Calculated properties

Calculations on calcium scandium phosphide (CaScP) (I4/mmm) with r²SCAN yield a density of states at the Fermi level of 0.49 per eV per atom. With HSE06, we obtain for strontium cerium sulfide (SrCe₃S₆) (P2₁/m) a max abs(m) in Ce atomic spheres of 0.94 μ_B and a max abs(m) in S atomic spheres of 0.16 μ_B. Calculations on LaMgIrZn2 (Imm2) with r²SCAN yield a (ρλ)_max (worst transport axis) of 18.2 ×10⁻¹⁶ Ω m². With r²SCAN+U, we obtain for cesium cadmium plutonium bromide (Cs₃Cd₂PuBr₉) (P-3m1) a distance between the nearest cadmium and bromine atoms of 2.77 angstrom, a distance between the nearest plutonium and bromine atoms of 2.92 angstrom and a distance between the nearest cesium and bromine atoms of 3.94 angstrom.